We ran GGA-PBEsol on Cs₂AgTaSe₄ in Fddd (ε_[010] = -1%, uniaxial) and found that its energy relative to the unstrained cell is 0.167 meV/atom and its uniaxial stress, positive in tension is -0.156 GPa.
When rocksalt magnesium selenide (under 3 GPa) is calculated with r²SCAN (remark: without LO-TO splitting), the top optical phonon is 208 cm⁻¹.